compound; system; method; remark; result
niobium solute at the Σ9 (114)[1-10] coincidence-site-lattice symmetric tilt boundary in bcc molybdenum; one impurity atom per 0.84 nm²; r2SCAN; only its sign was checked against measurements; "Rice-Wang change in the work of separation per solute atom (negative if embrittling) (solute at its most stable site on either fracture surface) 0.40 eV; change in the work of separation per area (solute at its most stable site on either fracture surface) 0.08 J/m²"
sigma-5 (310)[001] symmetric tilt grain boundary in fcc Cu with Si impurity; one impurity atom per 0.81 nm²; RPBE; only its sign in r2SCAN was checked against measurements; Rice-Wang change in the work of separation per solute atom (negative if embrittling) (solute at its most stable site on either fracture surface) 0.01 eV
H in hcp Ru at the symmetric tilt grain boundary with boundary plane (10-11) and rotation axis [1-210]; one impurity atom per 0.66 nm²; RPBE; only its sign in r2SCAN was checked against measurements; Rice-Wang change in the work of separation per solute atom (negative if embrittling) (solute at its most stable site on either fracture surface) -0.88 eV